First-principles data

trigonal VMoP₂ (P-3m1), (10-10) surface plane, thickness t = 8.1 Å by vdW-DF3-opt1 -> mean density of states in a window of roughly ±0.2 eV centred on E_F 0.754 states/eV per atom
Sr5Ca2 (C2/m), (010) surface, 8.7 Å film by r2SCAN+D4 -> mean density of states in a window of roughly ±0.2 eV centred on E_F 1.210 states/eV per atom